DFT results

At the r2SCAN level, monoclinic Ba2ScCl7 [P21] shows a calculated density of 3.26 g/cm³, an E_hull (compound itself excluded from the hull) of 10 meV atom⁻¹ and a cohesive energy Ec of 4.46 eV atom⁻¹.
At the r²SCAN+rVV10 level, tetragonal AgCuInGaSe4 [I-4] shows a calculated density of 5.73 g/cm³ and a cohesive energy Ec of 3.50 eV atom⁻¹.
At the r²SCAN+U+rVV10 level, orthorhombic Ni4(Se2O7)(SeO4)3 [Amm2] shows a calculated density of 4.52 g/cm³ and an E_hull (compound itself excluded from the hull) of 22 meV atom⁻¹.
According to vdW-DF-cx, NiAuZn [P4mm] has a calculated density of 13.13 g/cm³, an E_hull (compound itself excluded from the hull) of 33 meV atom⁻¹ and a DOS(EF) of 0.40 per eV per atom.
According to r²SCAN+rVV10, rhombohedral V16Mo16O87Te [R3m] (NSP calculation) has a calculated density of 3.79 g/cm³ and a cohesive energy Ec of 5.69 eV atom⁻¹.
According to r2SCAN, orthorhombic ordered BaGe0.5Si1.5 [Pnma] has a calculated density of 4.02 g/cm³, an E_hull (compound itself excluded from the hull) of 2 meV atom⁻¹ and a cohesive energy Ec of 4.16 eV atom⁻¹.
At the r2SCAN level, monoclinic Hf9Al4C6 [C2/m] shows a calculated density of 10.62 g/cm³, a cohesive energy Ec of 7.05 eV atom⁻¹ and a DOS(EF) of 0.178 per eV per atom.
At the r2SCAN level, rhombohedral Co3Pd [R-3m] shows a calculated density of 9.78 g/cm³, an E_hull (compound itself excluded from the hull) of 82 meV atom⁻¹, a cohesive energy Ec of 4.50 eV atom⁻¹ and a DOS(EF) of 0.75 per eV per atom.
At the r2SCAN level, monoclinic Mo4FeCo3Si4 [Pm] shows a calculated density of 8.29 g/cm³, an E_hull (compound itself excluded from the hull) of 18 meV atom⁻¹, a cohesive energy Ec of 5.40 eV atom⁻¹ and a DOS(EF) of 0.47 per eV per atom.
At the r²SCAN+rVV10 level, cubic germanium disulfide [I-43m] shows a calculated density of 2.61 g/cm³, an E_hull (compound itself excluded from the hull) of 40 meV atom⁻¹ and a cohesive energy Ec of 3.76 eV atom⁻¹. When GeS2 (orthorhombic, Fdd2) is measured, the density is 2.94 g/cm³ (287 K). When GeS2 (phase not stated) is measured, the cohesive energy is 3.63 eV per atom (heats of formation).
At the SCAN level, orthorhombic ThMn2SiC [Cmcm] shows a calculated density of 8.19 g/cm³ and a DOS(EF) of 0.13 per eV per atom.
At the r2SCAN level, LiAl3ON3H [C2/m] shows a calculated density of 2.73 g/cm³, an E_hull (compound itself excluded from the hull) of 38 meV atom⁻¹ and a cohesive energy Ec of 5.20 eV atom⁻¹.
At the r2SCAN level, monoclinic BaLa2O4 [P21/m] shows a calculated density of 5.51 g/cm³, an E_hull (compound itself excluded from the hull) of 101 meV atom⁻¹ and a cohesive energy Ec of 6.37 eV atom⁻¹.
At the r2SCAN level, tetragonal BaLaPd4GeSi3 [P4/mmm] shows a calculated density of 7.17 g/cm³, an E_hull (compound itself excluded from the hull) of 45 meV atom⁻¹, a cohesive energy Ec of 4.83 eV atom⁻¹ and a DOS(EF) of 0.54 per eV per atom.
According to r²SCAN+rVV10, monoclinic Mg2SiS2O6F8 [C2/m] has a calculated density of 2.79 g/cm³, an E_hull (compound itself excluded from the hull) of 87 meV atom⁻¹ and a cohesive energy Ec of 4.63 eV atom⁻¹.
At the r2SCAN level, tetragonal LaPd2Sb2 [P4/nmm] shows a calculated density of 8.60 g/cm³, an E_hull (compound itself excluded from the hull) of -16 meV atom⁻¹, a cohesive energy Ec of 4.40 eV atom⁻¹ and a DOS(EF) of 0.35 per eV per atom.
At the r²SCAN+rVV10 level, TlInCl2 [P4mm] shows a calculated density of 5.83 g/cm³, an E_hull (compound itself excluded from the hull) of 39 meV atom⁻¹ and a cohesive energy Ec of 3.00 eV atom⁻¹.
At the r2SCAN level, trigonal RaCu2GeSe2S2 [P3121] shows a calculated density of 5.61 g/cm³, an E_hull (compound itself excluded from the hull) of 30 meV atom⁻¹ and a cohesive energy Ec of 3.88 eV atom⁻¹.
According to r2SCAN, hexagonal Ti2Co3Ni3 [P63/mmc] has a calculated density of 8.11 g/cm³, an E_hull (compound itself excluded from the hull) of 35 meV atom⁻¹, a cohesive energy Ec of 4.99 eV atom⁻¹ and a DOS(EF) of 0.54 per eV per atom.
At the r²SCAN+U level, paramelaconite (Cu4O3) shows a calculated density of 6.02 g/cm³ and an E_hull (compound itself excluded from the hull) of 4 meV atom⁻¹. Measurements on it find a density of 6.04 g/cm³ (paramelaconite, tetragonal).
According to r2SCAN, tetragonal iron platinum [P4/nmm] has a calculated density of 14.99 g/cm³, an E_hull (compound itself excluded from the hull) of 120 meV atom⁻¹, a cohesive energy Ec of 5.39 eV atom⁻¹ and a DOS(EF) of 0.61 per eV per atom. Experimentally, FePt (tetraferroplatinum, P4/mmm) has a density of 15.07 g/cm³.
According to r2SCAN, tetragonal ZrNbSi [I4/mmm] has a calculated density of 6.48 g/cm³, a cohesive energy Ec of 6.40 eV atom⁻¹ and a DOS(EF) of 0.452 per eV per atom.
At the r2SCAN level, orthorhombic KTaN2 [Pbca] shows a calculated density of 5.69 g/cm³, an E_hull (compound itself excluded from the hull) of -244 meV atom⁻¹ and a cohesive energy Ec of 5.71 eV atom⁻¹.
At the r²SCAN+U level, triclinic Ag3Ru2Sb(SO4)6 [P1] shows a calculated density of 4.28 g/cm³ and an E_hull (compound itself excluded from the hull) of -21 meV atom⁻¹.